## Er7FeI12 [R-3]
HSE06 results
remark: 4f moments left out
maximum absolute local magnetic moment on Fe (atomic-sphere integration): 1.32 μ_B
maximum absolute local magnetic moment on Er (atomic-sphere integration): 0.11 μ_B

## Fe2RhPt3 [Cmmm, no. 65]
r2SCAN results
density of electronic states at ε_F: 0.76 per eV per atom

## MoFeP [P-62m, no. 189]
r2SCAN results
mean Bader basin volume V_Bader of Mo: 13.1 Å3
mean Bader basin volume V_Bader of Fe: 9.8 Å3
mean Bader basin volume V_Bader of P: 13.7 Å3

## C6H10Cu2N20 [P2_1/c, no. 14]
r2SCAN+rVV10 results
3d-projected electron count per Cu site in the occupied bands: 9.3
occupied Cu 3d band center relative to the valence band maximum: -2.53 eV
2p-projected electron count per C site in the occupied bands: 2.7
occupied C 2p band center relative to the valence band maximum: -5.85 eV
2p-projected electron count per N site in the occupied bands: 3.0
occupied N 2p band center relative to the valence band maximum: -5.26 eV

## Cu3Fe4V6O24 [P1]
r2SCAN+U results
shear modulus μ: 44.9 GPa
E-modulus: 117 GPa
Poisson's ratio ν: 0.31
mass per unit volume: 3.99 g cm⁻³
bulk modulus (K): 96.7 GPa
universal anisotropy index A^U: 0.44
measured: Cu3Fe4V6O24 (lyonsite, Pnma): density = 4.215 g/cm³ (single crystal, calculated from X-ray cell)

## Rh2IrAl8 [Cm, no. 8], 193Ir Mössbauer spectrum
r2SCAN results
isomer shift at Ir nuclei with respect to a metallic Ir absorber: 0.37 mm/s

## ordered Mg0.5Zn0.5Rh2Al [P4/mmm, no. 123]
r2SCAN results
reflectivity at 450 nm: 52 %
reflectivity at 550 nm: 50 %
reflectivity at 633 nm: 52 %
reflectivity at 650 nm: 53 %

## Sc2NiPd5 [Pbam, no. 55]
r2SCAN results
site-resolved magnetic moment (Ni): 0.64 μ_B

## V2O3F [Amm2]
HSE06 results
calculated E_g (direct): 2.09 eV

## K2Ru(NO)(NO2)2Cl3 [P2_1/m, no. 11]
r2SCAN results
mean Bader charge on potassium atoms: 0.89 e
mean Bader charge on ruthenium atoms: 1.45 e
mean Bader charge on nitrogen atoms: 0.39 e
mean Bader charge on chlorine atoms: -0.61 e
mean Bader charge on oxygen atoms: -0.52 e

## ScIn2AlO6 [R3, no. 146]
r2SCAN results
shear modulus μ: 91.5 GPa
E-modulus: 236 GPa
Poisson's ratio ν: 0.29
mass per unit volume: 5.88 g cm⁻³
bulk modulus (K): 186 GPa
universal anisotropy index A^U: 0.20

## C14H12N4O4 [P-1]
r2SCAN+rVV10 results
V/N: 10 Å3/atom

## NaHgBrF2 [P2_1/m, no. 11]
r2SCAN+SOC results
valence-band spin splitting Δ_v: 0.00 meV
spin-splitting parameter α of the valence band: 0.00 eV Å
spin-splitting energy ΔE (CB): 0.00 meV
CB spin-splitting coefficient α: 0.00 eV Å

## MgNi2PdN [P4/mmm, no. 123]
r2SCAN results
ħω_p: 3.73 eV
square root of the mean-square Fermi velocity: 3.37 ×10⁵ m/s
product of resistivity and mean free path: 12.8 ×10⁻¹⁶ Ω m²
ω_p,min: 2.79 eV
maximum Drude plasma frequency: 4.12 eV
resistivity–mean free path product along the best axis: 10.2 ×10⁻¹⁶ Ω m²

## Sr2SnF8 [C2/m, no. 12]
HSE06 results
calculated E_g (direct): 6.85 eV
calculated energy gap including spin-orbit interaction: 6.85 eV
calculated min. direct gap (incl. SOC): 6.85 eV

## Ba2DyNpO6 [C2/m, no. 12]
HSE06 results
remark: 4f levels left out
calculated bandgap: 3.1 eV

## Fr3TlF6 [P2_1/c, no. 14]
r2SCAN results
6s-projected electron count per Tl site in the occupied bands: 0.6
occupied Tl 6s band center relative to the valence band maximum: -4.26 eV
6p-projected electron count per Tl site in the occupied bands: 0.6
occupied Tl 6p band center relative to the valence band maximum: -2.20 eV
2p-projected electron count per F site in the occupied bands: 5.7
occupied F 2p band center relative to the valence band maximum: -1.12 eV

## KBrCl2 [P2_1/c, no. 14]
r2SCAN+rVV10 results
formation energy per atom: -1.3 eV per atom

## Mg4Ga2Bi [I-4m2]
r2SCAN results
ħω_p: 3.59 eV
square root of the mean-square Fermi velocity: 7.05 ×10⁵ m/s
product of resistivity and mean free path: 29.9 ×10⁻¹⁶ Ω m²
ω_p,min: 3.31 eV
maximum Drude plasma frequency: 4.10 eV
resistivity–mean free path product along the best axis: 23.7 ×10⁻¹⁶ Ω m²

## RbAu(SeO4)2 [C2/m, no. 12]
r2SCAN results
4p-projected electron count per Rb site in the occupied bands: 6.0
occupied Rb 4p band center relative to the valence band maximum: -7.73 eV
5d-projected electron count per Au site in the occupied bands: 8.8
occupied Au 5d band center relative to the valence band maximum: -3.33 eV
4p-projected electron count per Se site in the occupied bands: 1.5
occupied Se 4p band center relative to the valence band maximum: -5.38 eV

## Sr2EuSbO6 [R-3, no. 148]
r2SCAN results
V/N: 14 Å3/atom

## Nb6GaSb [Pm-3, no. 200]
r2SCAN results
mean Bader charge on niobium atoms: 0.34 e
mean Bader charge on gallium atoms: -0.85 e
mean Bader charge on antimony atoms: -1.18 e

## V2NiGe [P4/mmm]
r2SCAN results
reflectivity at 450 nm: 50 %
reflectivity at 550 nm: 53 %
reflectivity at 633 nm: 58 %
reflectivity at 650 nm: 58 %

## Nb15MoO40F [C2]
r2SCAN results
46 component of the elastic stiffness tensor in Voigt notation: 3.7 GPa